First-principles data

Hf4Mn2Fe3Co3 (C2/m) by MACE-MPA-0 (machine-learned potential) => G_VRH 65.99 GPa, polycrystalline Young's modulus (Hill) 173.9 GPa, ΔE vs. P-1 order 1.564 meV atom⁻¹, Poisson's ratio (Hill) 0.318, longitudinal acoustic velocity (polycrystalline average) 4.633 km/s, S-wave velocity of the polycrystalline material 2.395 km/s
Sr6AsP2At3 (C2/m), uniaxial strain ε = -2% along [100] by PBEsol => harmonic mean of the directional hole effective masses 0.581 m_0, E(ε) − E(0) 2.176 meV atom⁻¹, σ_uniaxial (tensile > 0) -0.956 GPa
GaAlSe2 (I4/mcm) by HSE06 => calculated lowest direct bandgap 0.704 eV
NbPt3 (I4/mmm), (001) in-plane biaxial strain of -1.2% by r²SCAN (remark: doubtful: the average over energy may be far from the value at the Fermi level itself, and can even change the other way) => D(E) averaged from about 0.2 eV below to about 0.2 eV above EF 0.491 states/eV per atom
ZnGa2Po4 (Aem2) by PET-MAD-S 1.6 (machine-learned potential) => incompressibility 31 GPa
CoPd5 (R32) by SevenNet-0 (machine-learned potential) => atomic volume 14.9 Å3/atom
CeAs5 (P2_1/m) by PBEsol => a-axis lattice constant 4.699 Å, lattice parameter b 10.15 Å, c 5.806 Å, crystal density 6.611 g/cm3, mean distance to the closest neighbouring atom 2.545 Å, β (conventional cell) 111.0 degrees
Ru, uniaxial strain ε = +0.75% along [11-20] by WC => D(E) averaged from about 0.2 eV below to about 0.2 eV above EF 0.813 states/eV per atom, mean Fermi velocity ⟨vF⟩ 6.451 10⁵ m/s, E(ε) − E(0) 1.244 meV atom⁻¹, σ_uniaxial (tensile > 0) 3.983 GPa
Lu2Zr2S7 (Fd-3m) by SevenNet-0 (machine-learned potential) => G_VRH 25.43 GPa, polycrystalline Young's modulus (Hill) 69.19 GPa, elastic stiffness coefficient c11 136.3 GPa, elastic stiffness coefficient c12 55.67 GPa, elastic stiffness coefficient c44 18.52 GPa, Poisson's ratio (Hill) 0.360
GaB3NP3 (Pm) by r²SCAN => ΔEf -0.11 eV atom⁻¹
SrLa2Se2F4 (I4/mmm) by PBEsol => elastic Debye temperature θD 340.0 K
BaNiSn3 (I4mm) by SevenNet-l3i5 (machine-learned potential) => ΔEf -0.49 eV atom⁻¹
Ni3AgCu2Au2 (R3m) by MACE-MPA-0 (machine-learned potential) => atomic volume 13.9 Å3/atom
Ta3Nb2Ni (Cmmm) by PBEsol => D(E) averaged from about 0.2 eV below to about 0.2 eV above EF 0.915 states/eV per atom
NaSrTiNbO6 (F-43m) by DD-PBE0 => calculated lowest direct bandgap 3.104 eV
Ga2Te3, 2D form by r²SCAN => calculated lowest direct bandgap 0.513 eV